First-principles data

LaAlH6 (space group No. 166) was studied in DFT (PBEsol), where its calculated widest DOS gap near the Fermi level EF equals 2.334 eV and its calculated energy of the lowest unoccupied state relative to the highest occupied state equals 2.334 eV.